Computed values

crystal & space group & experiment & method & result \\
\hline
Ir5Si4 & P21/m & - & r2SCAN meta-GGA & density 14.13 g/cm³; energy above competing phases 111 meV/atom; cohesive energy 6.62 eV/atom; states at Fermi level 0.38 per eV per atom \\
IrPt5ZnAl & P4/mmm & - & r2SCAN meta-GGA & magnetic moment 0.00 μB/atom \\
FeTiN2 & Fd-3m & - & revTPSS & magnetic moment 1.00 μB/atom \\
Ba3SrTi6HO13 & Cmmm & - & r2SCAN meta-GGA & shear modulus 79 GPa; Young's modulus 200 GPa \\
TlBa7V16O40(SeO3)8 & Pm & - & HSE06 hybrid DFT & calculated band gap 2.02 eV \\
Na4SnSe4 & P-421c & Na4SnSe4 (tetragonal): band gap 2.17 eV (single crystal) & HSE06 hybrid DFT & calculated least direct gap 2.48 eV; calculated band gap with spin-orbit coupling 2.43 eV \\
ScTi3Ni12 & P-6m2 & - & r2SCAN meta-GGA & shear modulus 92 GPa; Young's modulus 239 GPa \\
Cu3As & Cmcm & Cu3As (cubic, I-43d): density 8 g/cm³ & r2SCAN meta-GGA & density 7.70 g/cm³; energy above competing phases 107 meV/atom; cohesive energy 3.53 eV/atom; states at Fermi level 0.36 per eV per atom \\